First-principles data

H_i in a-InGaZnO4 (quench rate 270 K/ps); HSE06 (remark: a learned potential made the glass; not checked against measurements; the RPA puts such levels lower in energy); standard deviation over sites of the transition level (+1/-1, counting only the hydride at -1): 0.19 eV
fluorine incorporated in place of oxygen in an amorphous oxide of In, Ga and Zn in the atomic ratio 2:3:1; r²SCAN (remark: a learned potential made the glass; not checked against measurements; some of its traps are shallow in r2SCAN, and may ionise in a larger cell); standard deviation over sites of the transition level (+1/-1): 0.38 eV
nitrogen incorporated in place of oxygen in an amorphous oxide of In, Ga and Zn in the atomic ratio 1:1:4; HSE06 (relaxed in HSE06) (remark: a learned potential made the glass; not checked against measurements, and a related check on crystals missed); standard deviation over sites of the transition level (+1/-1): 0.18 eV; standard deviation over sites of the transition level (+1/0): 0.38 eV; standard deviation over sites of the transition level (0/-1): 0.33 eV; standard deviation over sites of the transition level above valence band (+1/-1): 0.17 eV; standard deviation over sites of the transition level above valence band (+1/0): 0.36 eV; standard deviation over sites of the transition level above valence band (0/-1): 0.33 eV
interstitial oxygen in amorphous indium gallium zinc oxide (In:Ga:Zn = 1:2:1); r²SCAN (remark: a learned potential made the glass; not checked against measurements, and a related check on crystals missed); standard deviation over sites of the transition level (0/-2): 0.20 eV; standard deviation over sites of the transition level above valence band (0/-2): 0.26 eV
nitrogen incorporated in place of oxygen in an amorphous oxide of In, Ga and Zn in the atomic ratio 1:3:2; HSE06 (remark: a learned potential made the glass; not checked against measurements, and a related check on crystals missed; a single hole may be bound too weakly); standard deviation over sites of the transition level (+1/0): 0.45 eV; standard deviation over sites of the transition level (0/-1): 0.29 eV; standard deviation over sites of the transition level above valence band (+1/0): 0.44 eV; standard deviation over sites of the transition level above valence band (0/-1): 0.32 eV
an O vacancy in amorphous In-Zn oxide (In:Zn = 1:3); HSE06 (remark: a learned potential made the glass; not checked against measurements; the RPA puts such levels lower in energy; leaves out sites that trap nothing; some of its traps are shallow in r2SCAN, and may ionise in a larger cell); standard deviation over sites of the transition level (+2/0): 0.30 eV; standard deviation over sites of the transition level (+2/0, after any downhill hop at each charge): 0.28 eV; standard deviation over sites of the transition level (+2/0, with both charges kept at one site): 0.22 eV
hydrogen interstitial (H_i) in amorphous In-Zn oxide with In:Zn = 1:2; HISS (remark: a learned potential made the glass; not checked against measurements; some of its traps are shallow in r2SCAN, and may ionise in a larger cell); standard deviation over sites of the transition level (+1/-1): 0.22 eV; standard deviation over sites of the transition level (+1/-1, after any downhill hop at each charge): 0.22 eV; standard deviation over sites of the transition level (+1/-1, counting only the hydride at -1): 0.20 eV
N dopant at the O site of amorphous In-Ga-O with cation ratio In:Ga = 1:2; HSE06 (relaxed in HSE06) (remark: a learned potential made the glass; not checked against measurements, and a related check on crystals missed); standard deviation over sites of the transition level (+1/-1): 0.21 eV; standard deviation over sites of the transition level (+1/0): 0.47 eV; standard deviation over sites of the transition level (0/-1): 0.59 eV; standard deviation over sites of the transition level above valence band (+1/-1): 0.23 eV; standard deviation over sites of the transition level above valence band (+1/0): 0.50 eV; standard deviation over sites of the transition level above valence band (0/-1): 0.57 eV
F on O's site in amorphous In-Ga-Zn oxide (In:Ga:Zn = 10:1:1); DD-PBE0 (remark: a learned potential made the glass; not checked against measurements; some sites trap no further electrons; some of its traps are shallow in r2SCAN, and may ionise in a larger cell); standard deviation over sites of the transition level (+1/-1): 0.39 eV
nitrogen incorporated in place of oxygen in an amorphous oxide of In, Ga and Zn in the atomic ratio 5:1:6; HSE06 (remark: a learned potential made the glass; not checked against measurements, and a related check on crystals missed; a single hole may be bound too weakly); standard deviation over sites of the transition level (+1/0): 0.44 eV; standard deviation over sites of the transition level (0/-1): 0.36 eV; standard deviation over sites of the transition level above valence band (+1/0): 0.43 eV; standard deviation over sites of the transition level above valence band (0/-1): 0.38 eV
N on O's site in amorphous In-Ga-Zn oxide (In:Ga:Zn = 2:1:1); HSE06 (remark: a learned potential made the glass; not checked against measurements, and a related check on crystals missed); standard deviation over sites of the transition level (+1/-1): 0.24 eV; standard deviation over sites of the transition level above valence band (+1/-1): 0.25 eV
oxygen interstitial (O_i) in amorphous In-Ga oxide with In:Ga = 3:1; HSE06 (remark: a learned potential made the glass; not checked against measurements, and a related check on crystals missed); standard deviation over sites of the transition level (0/-2): 0.15 eV; standard deviation over sites of the transition level above valence band (0/-2): 0.12 eV